{"compound": "Ba2BiTaO6", "space_group": "R-3", "system": "Ag substituting for Bi, 1 in 4", "method": "r2SCAN", "substitution energy [eV]": 3.11}
{"compound": "orthorhombic B4Mo2Ti3W", "space_group": "Amm2, orthorhombic", "system": "neutral interstitial H, 30-atom cell, from the pure elements", "method": "PBEsol", "formation energy [eV]": -0.11}
{"compound": "Al5P2Sb3", "space_group": "Imm2", "system": "(100) surface, 6.2 Å film", "method": "HSE06", "calculated band gap [eV]": 0.62}
{"compound": "hexagonal CuPtSn2Zn3", "space_group": "P63/mmc, hexagonal", "system": "substitutional Pb on the Sn site, 1 in 12", "method": "r2SCAN", "lattice constant a [Å]": 4.309, "lattice constant c [Å]": 15.43, "mean distance from the doped site to its 7 nearest neighbours [Å]": 2.865, "change in volume per atom [%]": 0.705}
{"compound": "Rb3IrO4", "space_group": "I4/mmm", "system": "Rh substituting for Ir, 1 in 4", "method": "vdW-DF2", "remark": "doubtful: it includes the strain energy of another functional's geometry", "substitution energy [eV]": 1.15}
{"compound": "Ga3P2As", "space_group": "P3m1", "system": "In substituting for Ga (site 2 of 6), 1 in 24", "method": "r2SCAN", "lattice constant a [Å]": 3.906, "lattice constant c [Å]": 19.33, "mean distance from the doped site to its 4 nearest neighbours [Å]": 2.525, "change in volume per atom [%]": 1.045}
{"compound": "rhombohedral AgCl6Li2Tl", "space_group": "R3, rhombohedral", "system": "substitutional Al on the Tl site, 1 in 4", "method": "PET-OMat-S+D3(BJ) (machine-learned potential)", "substitution energy [eV]": -3.19}
{"compound": "rhombohedral Ge2NiSr", "space_group": "R-3m, rhombohedral", "system": "(11-20) facet, 8.0 Å film", "method": "r²SCAN+rVV10", "surface energy [J/m²]": 1.07}